Computed values

Q: What does r2SCAN+rVV10 give for the reaction Zr-O-H* + Sn(NMe2)4 → Zr-O-Sn(NMe2)3* + HNMe2 (next cycle's ligand exchange; following O-H* + ZrCl4 → O-ZrCl3* + HCl and then O-ZrCl3* + H2O → O-ZrCl2(OH)* + HCl and then O-ZrCl2(OH)* + H2O → O-ZrCl(OH)2* + HCl and then O-ZrCl(OH)2* + H2O → O-Zr(OH)3* + HCl; the grafted Zr is bonded to one O and one OH of the surface) on (101)-oriented alpha-cristobalite SiO2 with a silanol number of 4.9 OH/nm2 (all single silanols) (1.63 nm² supercell)?
A: The vacuum-aligned highest occupied eigenvalue of the initial slab is -7.68 eV, the slab ε_LUMO referenced to the vacuum level (before reaction) is -1.26 eV and the Δμ⊥ per cell (TS minus unreacted surface, positive toward vacuum) is 0.56 e Å.

Task: estimate the r2SCAN+rVV10 result for the etch step (*Si)3Si(OH) + HCl(g) → (*Si)2SiCl(OH) + *SiH (HCl breaking the Si-Si back bond) on OH-terminated Si(111) (one OH per top-layer Si) (1.15 nm² surface cell) (remark: its k-points omit Γ, so the gap may be too wide).
Answer: pre-reaction highest occupied energy level of the slab with respect to vacuum -4.56 eV and position of the slab's lowest empty level prior to reaction, with the vacuum level set to zero -3.26 eV